## Hf2GeSi2 in P4/mbm, tetragonal
PET-OMat-S (machine-learned potential) results
formation energy per atom: -0.36 eV/atom

## ZnIn2GeAs4 in I-42m, tetragonal, on the lattice of ZnIn2SnAs4
SG4 results
shear modulus (VRH average): 29.05 GPa
aggregate Young's modulus Y (VRH): 72.43 GPa
stiffness matrix element C11: 73.55 GPa
stiffness matrix element C12: 33.78 GPa
stiffness matrix element C13: 34.54 GPa
stiffness matrix element C33: 76.19 GPa

## Sr2RuAlO6 in Fm-3m, cubic, -1% biaxial strain in the (001) plane
BEEF-vdW results
remark: not the ground state
atomic volume: 11.7 Å^3/atom

## HfV2Te4 in C2/m, monoclinic
PBEsol+DMFT results
remark: not the ground state
largest screened d-shell local moment in the paramagnetic phase: 2.775 μ_B
maximum equal-time d-shell moment: 3.031 μ_B